Relaxed structures from a DFT study of Al on Si's site at the C core of the 30° Shockley partial in SiC (F-43m)

They can include metastable forms and reference structures, such as a clean host or a free molecule. Learned potentials proposed many of the starting structures, and made any amorphous part.

The defect in the dipole's cell (AlC288Si287, net moment 1 μB), relaxed in r2SCAN:
576
Lattice="16.4965 -15.1155 0.7512 15.6266 15.1155 -0.6638 0 0 12.3218" pbc="T T T"
C 9.608 7.229 -0.271
Si 20.338 5.35 -0.164
C 20.322 7.224 -0.172
Si 11.403 7.852 -0.19
Si 22.091 7.861 -0.229
C 11.421 9.751 -0.172
C 16.854 2.197 -0.051
Si 13.272 2.826 -0.09
Si 18.614 2.833 -0.074
C 13.225 4.712 -0.141
C 18.573 4.714 -0.121
Si 15.003 5.338 -0.12
C 14.986 7.223 -0.133
Si 16.766 7.851 -0.128
C 16.769 9.733 -0.106
Si 13.219 10.37 -0.111
Si 18.548 10.362 -0.125
C 18.563 12.236 -0.075
Si 11.676 0.303 0.034
Si 16.935 0.312 0.035
C 13.263 12.264 -0.044
Si 15.068 12.898 -0.023
C 9.995 -0.359 0.098
Si 9.984 -2.248 0.219
Si 20.628 -2.192 0.187
C 22.519 -5.333 0.321
C 8.279 -3.015 0.339
C 24.319 -2.762 0.339
C 6.463 -5.397 0.45
Si 8.254 -4.822 0.356
Si 24.313 -4.689 0.391
Si 4.703 -2.232 0.534
Si 26.147 -2.177 0.647
C 4.709 -0.383 0.593
Si 3.064 0.302 0.737
C 31.672 -0.322 0.838
C 26.293 -0.283 0.938
Si 29.925 0.32 0.89
C 3.245 2.203 0.92
Si 5.078 2.813 1.006
Si 26.524 2.901 1.136
C 5.098 4.721 1.059
C 7.423 -0.534 1.185
C 26.546 4.767 1.166
Si 6.905 5.317 1.195
Si 8.708 7.87 1.243
C 8.789 2.149 1.321
C 24.751 2.347 1.257
C 10.528 4.705 1.33
Si 22.993 5.392 1.289
C 22.985 7.253 1.293
Si 10.562 2.809 1.385
Si 21.266 2.851 1.41
C 15.904 4.711 1.429
C 21.236 4.729 1.368
Si 12.313 5.334 1.382
Si 17.676 5.342 1.419
C 12.305 7.228 1.364
C 17.658 7.223 1.408
Si 14.092 7.852 1.404
Si 19.433 7.854 1.379
C 14.104 9.743 1.429
C 19.431 9.73 1.398
Si 15.893 10.37 1.445
C 23.088 -0.309 1.505
C 14.183 2.196 1.475
C 19.516 2.205 1.472
Si 15.95 2.826 1.477
C 15.93 12.259 1.505
Si 17.725 12.894 1.494
C 12.529 -0.323 1.618
C 17.846 -0.318 1.59
Si 9.001 0.262 1.551
Si 14.28 0.31 1.585
Si 19.596 0.321 1.562
Si 24.726 0.53 1.589
C 14.398 -12.901 1.688
Si 16.19 -12.273 1.671
C 16.231 -10.382 1.731
Si 18.023 -9.758 1.745
Si 16.22 -4.719 1.739
C 16.174 -2.834 1.689
Si 12.607 -2.207 1.703
Si 17.941 -2.204 1.688
Si 12.694 -9.733 1.777
C 12.692 -7.856 1.794
C 18.033 -7.864 1.766
Si 14.467 -7.23 1.764
Si 19.821 -7.241 1.803
C 14.447 -5.347 1.751
C 19.811 -5.346 1.784
Si 10.886 -4.73 1.811
Si 21.596 -4.715 1.833
C 10.854 -2.851 1.774
C 21.556 -2.822 1.769
Si 7.363 -2.292 1.813
Si 23.332 -2.164 1.793
C 23.416 -7.882 1.921
Si 9.137 -7.245 1.893
C 9.126 -5.382 1.903
C 25.22 -5.329 1.966
Si 5.576 -4.752 2.006
C 5.588 -2.886 2.034
Si 27.025 -4.728 2.109
Al 5.813 0.269 2.134
C 27.063 -2.83 2.181
Si 28.885 -2.216 2.256
C 2.188 -0.329 2.276
Si 0.448 0.313 2.322
C 29.025 -0.321 2.407
Si 27.3 0.329 2.493
C 6.007 2.239 2.541
C 27.378 2.227 2.641
Si 25.663 5.39 2.729
Si 7.805 2.758 2.781
Si 23.889 2.952 2.828
C 7.827 4.683 2.771
C 23.879 4.8 2.816
Si 9.609 5.326 2.843
C 9.613 7.236 2.809
Si 22.095 7.871 2.85
C 22.165 2.225 2.948
C 13.22 4.708 2.94
Si 20.341 5.354 2.916
C 14.987 7.224 2.948
C 20.325 7.23 2.908
Si 11.405 7.856 2.891
C 11.421 9.754 2.91
C 11.484 2.186 2.968
C 16.858 2.198 3.029
Si 13.263 2.819 2.993
Si 18.617 2.834 3.006
C 18.576 4.716 2.959
Si 15.001 5.336 2.96
Si 16.768 7.853 2.952
C 16.776 9.739 2.975
Si 13.218 10.372 2.971
Si 18.559 10.37 2.955
C 13.258 12.265 3.041
C 18.595 12.253 3.007
C 15.196 -0.32 3.131
C 20.49 -0.31 3.129
Si 11.579 0.303 3.13
Si 16.946 0.313 3.116
Si 22.222 0.335 3.055
Si 15.061 12.898 3.06
C 17.059 -12.905 3.2
Si 13.533 -12.262 3.248
Si 18.866 -12.283 3.216
C 13.513 -2.839 3.243
Si 15.271 -2.205 3.217
C 9.789 -0.34 3.21
C 13.568 -10.375 3.301
C 18.907 -10.385 3.286
Si 20.707 -9.764 3.344
Si 15.351 -9.748 3.28
C 15.356 -7.86 3.301
Si 11.804 -7.231 3.346
Si 17.138 -7.235 3.303
C 11.787 -5.356 3.336
C 17.122 -5.346 3.288
Si 13.553 -4.721 3.291
Si 18.902 -4.721 3.307
C 18.855 -2.832 3.253
Si 9.938 -2.214 3.306
Si 20.628 -2.197 3.27
C 10.034 -7.866 3.406
C 20.722 -7.862 3.358
Si 22.517 -7.241 3.434
C 22.522 -5.327 3.401
Si 8.216 -4.728 3.444
C 8.178 -2.816 3.439
C 24.33 -2.748 3.413
C 6.457 -5.375 3.53
Si 24.317 -4.681 3.468
Si 4.762 -2.223 3.632
Si 26.179 -2.189 3.723
C 4.886 -0.365 3.798
Si 3.148 0.297 3.822
C 31.653 -0.322 3.926
C 26.419 -0.316 4.034
Si 29.914 0.319 3.978
Si 24.776 0.529 3.964
C 3.261 2.202 3.995
Si 5.085 2.823 4.052
C 5.101 4.726 4.147
Si 26.542 2.907 4.216
C 26.553 4.771 4.247
C 24.785 2.342 4.345
Si 6.907 5.32 4.269
Si 8.708 7.872 4.322
C 8.752 2.132 4.419
C 10.52 4.695 4.413
C 21.236 4.73 4.448
Si 22.993 5.394 4.373
C 12.303 7.224 4.444
C 22.985 7.255 4.374
Si 10.547 2.795 4.472
Si 21.266 2.852 4.488
C 15.905 4.711 4.508
Si 12.309 5.329 4.463
Si 17.676 5.341 4.498
C 17.658 7.222 4.488
Si 14.091 7.85 4.484
Si 19.431 7.852 4.46
C 14.105 9.741 4.508
C 19.428 9.727 4.482
Si 15.894 10.37 4.524
C 23.205 -0.271 4.617
Si 14.282 0.309 4.645
C 14.184 2.195 4.552
C 19.516 2.206 4.553
Si 15.951 2.826 4.555
C 15.931 12.259 4.582
Si 17.722 12.9 4.566
C 12.533 -0.327 4.664
C 17.846 -0.317 4.677
Si 19.594 0.322 4.65
C 14.395 -12.901 4.769
Si 16.186 -12.27 4.751
C 16.23 -10.379 4.811
Si 18.022 -9.754 4.825
C 18.033 -7.86 4.847
Si 14.469 -7.229 4.846
C 14.448 -5.346 4.833
Si 16.221 -4.719 4.821
C 10.856 -2.857 4.829
C 16.175 -2.833 4.772
C 21.576 -2.808 4.848
Si 12.608 -2.211 4.769
Si 17.941 -2.203 4.77
Si 8.919 0.265 4.815
Si 12.699 -9.73 4.857
C 12.694 -7.853 4.876
Si 19.823 -7.236 4.885
C 9.126 -5.383 4.947
C 19.816 -5.339 4.865
Si 10.888 -4.734 4.877
Si 21.604 -4.707 4.912
Si 23.363 -2.146 4.878
C 23.417 -7.88 5.002
Si 9.137 -7.245 4.953
C 25.219 -5.327 5.046
Si 5.575 -4.767 5.098
C 5.578 -2.909 5.15
Si 7.332 -2.294 5.093
Si 27.025 -4.731 5.193
C 27.061 -2.834 5.272
Si 28.881 -2.212 5.344
C 2.181 -0.321 5.333
Si 0.445 0.316 5.387
Si 5.695 0.281 5.374
C 29.01 -0.316 5.51
Si 27.271 0.342 5.578
C 5.952 2.177 5.616
C 7.331 -0.488 5.681
C 27.383 2.231 5.725
Si 25.661 5.393 5.806
Si 7.791 2.754 5.873
Si 23.895 2.914 5.89
C 7.807 4.673 5.852
C 23.886 4.776 5.893
Si 9.602 5.318 5.923
C 9.608 7.23 5.889
Si 22.093 7.86 5.932
C 11.5 2.186 6.046
C 22.166 2.231 6.026
C 13.224 4.711 6.02
C 18.573 4.714 6.039
Si 15.002 5.338 6.04
Si 20.339 5.351 5.996
C 14.987 7.224 6.028
C 20.323 7.225 5.989
Si 11.403 7.851 5.971
Si 16.767 7.852 6.032
C 11.422 9.749 5.99
Si 18.55 10.365 6.036
Si 22.263 0.357 6.115
C 16.855 2.197 6.11
Si 13.27 2.824 6.071
Si 18.615 2.833 6.085
C 16.771 9.737 6.056
Si 13.22 10.369 6.051
C 18.568 12.247 6.088
C 13.264 12.262 6.12
Si 15.068 12.898 6.141
C 15.179 -0.319 6.212
C 20.52 -0.304 6.202
Si 11.664 0.3 6.198
Si 16.937 0.312 6.196
C 17.06 -12.902 6.276
Si 13.537 -12.262 6.331
Si 18.866 -12.277 6.288
C 13.503 -2.836 6.323
C 18.863 -2.828 6.332
Si 15.266 -2.204 6.297
Si 20.636 -2.192 6.346
C 9.972 -0.363 6.268
C 13.57 -10.375 6.382
C 18.907 -10.382 6.363
Si 20.705 -9.763 6.423
Si 15.353 -9.748 6.361
C 15.358 -7.86 6.382
C 20.721 -7.862 6.441
Si 11.801 -7.228 6.426
Si 17.14 -7.234 6.384
C 11.779 -5.351 6.417
C 17.125 -5.345 6.369
Si 13.548 -4.719 6.371
Si 18.905 -4.718 6.387
Si 9.986 -2.251 6.382
C 10.026 -7.854 6.485
Si 22.516 -7.243 6.514
C 22.52 -5.33 6.483
Si 8.253 -4.814 6.52
C 8.274 -2.996 6.511
C 24.322 -2.759 6.5
C 6.465 -5.397 6.611
Si 24.314 -4.688 6.55
Si 4.708 -2.232 6.708
Si 26.152 -2.19 6.8
C 4.732 -0.339 6.843
Si 3.045 0.315 6.911
C 31.673 -0.321 7.008
C 26.31 -0.291 7.085
Si 29.929 0.32 7.053
C 3.234 2.21 7.08
Si 5.06 2.816 7.143
C 5.097 4.714 7.227
Si 26.542 2.904 7.289
C 26.548 4.766 7.325
C 7.367 -0.504 7.419
C 24.765 2.336 7.426
Si 6.903 5.314 7.354
Si 22.994 5.389 7.448
Si 8.707 7.866 7.404
C 8.785 2.144 7.481
Si 10.563 2.806 7.546
C 10.525 4.701 7.491
C 21.236 4.729 7.528
Si 12.312 5.332 7.543
C 12.304 7.225 7.526
C 22.987 7.25 7.454
Si 19.432 7.853 7.539
Si 24.757 0.527 7.613
C 14.182 2.195 7.635
C 19.517 2.205 7.631
Si 15.95 2.826 7.637
Si 21.264 2.853 7.567
C 15.904 4.711 7.589
Si 17.676 5.342 7.579
C 17.658 7.223 7.568
Si 14.092 7.851 7.565
C 14.104 9.742 7.591
C 19.431 9.729 7.558
Si 15.893 10.37 7.607
C 17.851 -0.317 7.75
C 23.132 -0.299 7.705
Si 8.999 0.266 7.726
Si 14.279 0.31 7.743
Si 19.601 0.323 7.722
C 15.931 12.259 7.668
Si 17.722 12.895 7.657
Si 16.191 -12.271 7.832
C 16.176 -2.833 7.849
Si 17.943 -2.203 7.848
C 12.528 -0.326 7.775
C 14.401 -12.901 7.851
C 16.232 -10.38 7.893
Si 18.022 -9.756 7.907
Si 12.697 -9.732 7.936
C 18.033 -7.862 7.929
Si 14.468 -7.229 7.924
C 14.448 -5.346 7.911
C 19.813 -5.343 7.947
Si 16.221 -4.719 7.9
C 10.858 -2.855 7.933
C 21.565 -2.817 7.932
Si 12.609 -2.21 7.862
C 12.693 -7.856 7.954
Si 19.821 -7.238 7.967
Si 10.889 -4.734 7.97
Si 21.599 -4.715 7.994
Si 7.359 -2.307 7.993
Si 23.346 -2.175 7.964
C 23.415 -7.886 8.083
Si 9.138 -7.247 8.052
C 9.128 -5.384 8.061
C 25.218 -5.332 8.127
Si 5.578 -4.764 8.166
C 5.591 -2.898 8.194
Si 27.024 -4.733 8.269
C 27.06 -2.832 8.341
Si 5.795 0.269 8.283
Si 28.882 -2.219 8.418
C 2.183 -0.327 8.443
Si 0.441 0.314 8.489
C 29.014 -0.322 8.569
Si 27.298 0.34 8.647
C 5.99 2.152 8.675
C 27.381 2.23 8.801
Si 7.816 2.738 8.946
C 7.813 4.662 8.931
Si 25.665 5.387 8.888
Si 23.878 2.946 8.986
C 23.882 4.79 8.975
Si 9.605 5.316 9.004
C 9.607 7.227 8.97
Si 22.095 7.867 9.01
C 11.485 2.183 9.128
C 22.159 2.229 9.109
C 13.22 4.707 9.101
C 18.574 4.715 9.119
Si 15.001 5.336 9.121
Si 20.34 5.353 9.076
C 14.987 7.224 9.109
C 20.324 7.229 9.068
Si 11.402 7.851 9.052
Si 16.769 7.853 9.113
C 16.777 9.74 9.136
C 11.418 9.752 9.071
Si 13.216 10.37 9.132
Si 18.56 10.369 9.117
Si 22.217 0.349 9.223
C 16.857 2.198 9.188
Si 13.265 2.818 9.154
Si 18.615 2.834 9.165
C 13.254 12.264 9.201
C 18.6 12.257 9.167
Si 15.057 12.897 9.222
C 15.196 -0.32 9.288
C 20.495 -0.309 9.291
Si 11.586 0.3 9.29
Si 16.945 0.313 9.274
C 17.058 -12.904 9.364
Si 13.539 -12.259 9.41
Si 18.861 -12.28 9.38
C 18.905 -10.385 9.449
Si 15.352 -9.747 9.442
C 17.122 -5.345 9.45
C 13.514 -2.841 9.402
C 18.857 -2.83 9.414
Si 15.272 -2.205 9.377
Si 20.63 -2.197 9.432
C 9.799 -0.347 9.365
C 13.568 -10.373 9.462
Si 20.704 -9.769 9.507
C 15.356 -7.859 9.462
C 20.721 -7.867 9.521
Si 11.804 -7.234 9.506
Si 17.138 -7.235 9.465
C 11.788 -5.359 9.496
Si 13.553 -4.722 9.452
Si 18.902 -4.72 9.469
Si 9.945 -2.222 9.466
C 10.034 -7.871 9.564
Si 22.515 -7.246 9.596
C 22.52 -5.332 9.563
Si 8.221 -4.74 9.605
Si 24.315 -4.692 9.632
C 8.186 -2.831 9.597
C 24.325 -2.758 9.579
C 6.459 -5.382 9.689
Si 4.772 -2.243 9.783
Si 26.166 -2.202 9.878
C 4.951 -0.353 9.872
Si 3.151 0.296 9.975
C 31.641 -0.323 10.086
Si 29.903 0.321 10.139
C 26.371 -0.311 10.162
C 3.262 2.194 10.154
Si 5.08 2.797 10.225
Si 24.751 0.527 10.26
C 5.105 4.704 10.299
Si 26.545 2.908 10.375
C 26.549 4.768 10.408
Si 6.906 5.311 10.433
C 24.777 2.332 10.502
Si 22.991 5.392 10.534
C 22.984 7.252 10.533
Si 8.707 7.866 10.484
C 8.755 2.124 10.578
Si 10.551 2.793 10.634
C 10.518 4.692 10.574
C 21.234 4.73 10.608
Si 12.309 5.328 10.624
C 12.301 7.223 10.605
C 17.657 7.221 10.649
Si 14.091 7.849 10.645
Si 19.431 7.85 10.621
C 19.428 9.724 10.642
C 14.186 2.195 10.713
C 19.511 2.206 10.712
Si 15.951 2.826 10.716
Si 21.258 2.854 10.654
C 15.905 4.71 10.669
Si 17.676 5.341 10.659
C 14.104 9.74 10.669
Si 15.893 10.368 10.685
C 15.93 12.257 10.74
Si 17.722 12.896 10.729
C 12.542 -0.328 10.822
C 17.839 -0.318 10.833
C 23.188 -0.278 10.785
Si 14.287 0.309 10.804
Si 19.586 0.322 10.811
C 14.392 -12.9 10.932
Si 16.185 -12.27 10.915
C 16.173 -2.834 10.933
Si 12.61 -2.212 10.93
Si 17.939 -2.203 10.931
C 16.229 -10.38 10.973
Si 18.02 -9.755 10.988
Si 12.697 -9.731 11.02
C 12.692 -7.855 11.038
C 18.032 -7.861 11.009
Si 14.467 -7.229 11.007
Si 19.821 -7.238 11.046
C 14.447 -5.346 10.995
C 19.814 -5.341 11.026
Si 10.889 -4.737 11.038
Si 16.22 -4.719 10.982
C 10.859 -2.86 10.989
C 21.572 -2.81 11.012
Si 23.359 -2.161 11.049
Si 8.936 0.253 10.971
Si 9.138 -7.252 11.113
C 9.13 -5.393 11.105
Si 21.602 -4.711 11.076
C 23.416 -7.888 11.162
C 25.217 -5.332 11.208
Si 7.343 -2.309 11.245
Si 5.576 -4.771 11.257
C 5.582 -2.916 11.301
Si 27.021 -4.729 11.354
C 27.053 -2.827 11.431
Si 28.874 -2.213 11.504
C 2.18 -0.325 11.477
Si 0.444 0.315 11.539
Si 5.726 0.265 11.542
C 28.986 -0.314 11.663
C 7.365 -0.508 11.816
Si 27.245 0.35 11.76
C 5.962 2.166 11.78
C 27.373 2.234 11.887
Si 7.798 2.748 12.04
C 7.809 4.67 12.013
C 23.881 4.777 12.05
Si 25.658 5.391 11.971
Si 23.882 2.916 12.067
Si 9.603 5.318 12.086
C 11.505 2.188 12.207
C 22.155 2.226 12.184
Si 22.24 0.348 12.291
C 17.061 -12.904 12.436
C 15.178 -0.319 12.373
C 20.499 -0.305 12.354
Si 13.532 -12.262 12.494
Si 18.87 -12.284 12.457
C 13.567 -10.375 12.544
C 18.908 -10.387 12.523
Si 15.351 -9.748 12.523
C 15.356 -7.861 12.543
Si 17.138 -7.236 12.545
C 17.122 -5.347 12.53
Si 13.547 -4.719 12.533
Si 18.902 -4.72 12.548
C 13.502 -2.835 12.485
C 18.857 -2.83 12.492
Si 15.264 -2.204 12.459
Si 20.707 -9.771 12.583
C 10.025 -7.855 12.647
C 20.721 -7.867 12.597
Si 11.799 -7.228 12.589
C 11.778 -5.351 12.579
Si 22.515 -7.246 12.675
